{"compound": "hydroxylated monoclinic HfO2(-111) slab carrying 2.3 bridging and 2.3 terminal OH groups per square nanometer", "system": "band of the bend of OH bonded to two Hf (mixed with the bend of CH bonded to two C and Hf; one mode per cell) at the reacting site after the step O-H* + HfCp2Cl2 → O-Hf(C5H5)2Cl* + HCl, 1.3 nm² per periodic cell", "method": "r2SCAN+rVV10", "remark": "not checked against measurements; the product may have lower forms", "infrared intensity (per cell, field normal to the surface) [km/mol]": 1.5}
{"compound": "TiN(100) surface, no adsorbates or surface termination groups", "system": "reaction Ta(NtBu)(NEt2)3 → Ta(NtBu)(NEt2)2* + NEt2* (dissociative adsorption), in-plane supercell area 1.16 nm²", "method": "r2SCAN+rVV10", "remark": "crowded by its periodic images", "Ta-N distance at the transition state (a bond that the reaction breaks) [Å]": 3.64, "lower bound on the transition state's imaginary frequency [cm-1]": 109}
{"compound": "zinc-blende GaP", "space_group": "F-43m", "system": "Te on P's site next to Zn on Ga's site, charge 0", "method": "r²SCAN", "Bader charge of P (mean over 3 atoms 2.9 Å from the defect's centre) [e]": -0.81, "Bader charge of Ga (mean over 3 atoms 3.3 Å from the defect's centre) [e]": 0.76, "Bader charge of Ga (mean over 5 atoms 4.0 Å from the defect's centre) [e]": 0.80, "Bader charge of Ga (mean over 3 atoms 4.7 Å from the defect's centre) [e]": 0.80}
{"compound": "polar orthorhombic (Pca21) HfO2 with Sr on 6.25% of the cation sites and compensating vacancies on 3.12% of the O sites", "system": "(001) film at 0% biaxial strain, one quasi-random Hf30Sr2O62 cell, lowest unconstrained path found for polarization reversal in 32 formula units", "method": "r2SCAN+rVV10", "remark": "not checked against measurements", "switching barrier [meV per formula unit]": 29.6}
{"compound": "non-crystalline In–Ga–Zn oxide with [In]:[Ga]:[Zn] = 3:1:1", "system": "nearest metal to an H on metal at an O vacancy holding two H (charge 0)", "method": "HSE06 ΔSCF on r2SCAN geometries", "remark": "not checked against measurements; a learned potential made the glass; some sites aren't minima in HSE06", "core-level In 3d binding-energy shift (relative to its element's mean in the defect-free film, mean over 6 sites where that is In) [eV]": 0.10, "core-level In 3d binding-energy shift (relative to its element's mean in the defect-free film, lowest of 6 sites where that is In) [eV]": -0.54, "core-level In 3d binding-energy shift (relative to its element's mean in the defect-free film, highest of 6 sites where that is In) [eV]": 0.51, "scatter (1σ) of the core-level In 3d binding-energy shift (over 6 sites where that is In) [eV]": 0.40}
{"compound": "V_O + 2 H near the a-Al2O3/a-SiO2 interface", "system": "0.5 Å into the a-SiO2 from interface 1", "method": "HSE", "remark": "one site in one model; includes a wider rearrangement of the stack; this method missed its lab check", "transition level above valence band of amorphous Al2O3 (+2/0) [eV]": 2.79}
{"compound": "interstitial H in amorphous In-Sn-Zn oxide (In:Sn:Zn = 3:1:2)", "system": "Fermi level at the conduction band minimum, against ½H2", "method": "DD-PBE0", "remark": "a learned potential made the glass; the activation energy is too high, to judge by measurements on In-Ga-Zn oxides", "standard deviation over samples of the lowest formation energy plus long-range migration barrier (charge +1) [eV]": 0.11}
{"compound": "alpha-cristobalite SiO2 (101) surface, single silanol coverage 4.9 /nm²", "system": "reaction O-SiMe2(OMe)* + O3 → O-SiMe(OMe)(OOOMe)* (oxidant's insertion; following O-H* + SiMe2(OMe)2 → O-SiMe2(OMe)* + MeOH; the grafted Si is bonded to one O of the surface), in-plane supercell area 1.63 nm²", "method": "ωB97M-V//r2SCAN+rVV10", "remark": "not checked against measurements", "adsorption energy before reaction (negative if bound) [eV]": -0.27, "reaction energy (from the separated reactants to the product) [eV]": -3.29}
{"compound": "GaAs(110) surface, no adsorbates or surface termination groups", "system": "reaction InMe3 → InMe2* + Me* (dissociative adsorption), in-plane supercell area 1.35 nm²", "method": "r2SCAN+rVV10", "remark": "this method missed its lab check on barriers; a lower path may exist; no saddle was found; the barrier from the intact adsorbed state is unknown", "activation barrier (from the start of the path) [eV]": 0.00}
{"compound": "Ga-site vacancy close to the Al2O3/In0.5Ga0.5As(110) interface", "system": "1.0 Å into the In0.5Ga0.5As from interface 1, the upper (110) face of In0.5Ga0.5As against Al2O3, at a site bonded to 3 As + 1 O, Fermi level at the VBM of In0.5Ga0.5As, against α-Ga", "method": "HSE", "remark": "one site in one model; the defect moves or rebonds away from this site; includes a wider rearrangement of the stack; not converged with the cell's size; a hybrid's energy for a metal is a doubtful reference; not checked against measurements", "formation energy (charge +2) [eV]": 1.95, "formation energy (charge +1) [eV]": 1.66}
{"compound": "zinc-blende Si0.5Ge0.5", "system": "pair made of a Ge vacancy and a H interstitial, chemically ordered alloy, total spin moment of 0 μ_B in the -1 charge state and 1 μ_B in the -2 charge state", "method": "r²SCAN", "remark": "the same atoms are lower as another defect; the spin is unsure; such energies were too low in their lab check", "vertical photoionization energy (electron release from charge -2) [eV]": 0.16, "vertical emission energy if radiative (hole capture at charge -2) [eV]": 0.62}
{"compound": "cubic AlSc", "space_group": "Pm-3m, no. 221", "system": "Pd substituting for Al", "method": "PBEsol on r2SCAN geometries", "remark": "not checked against measurements", "solution energy (against bulk Pd and bulk Al) [eV]": -0.58}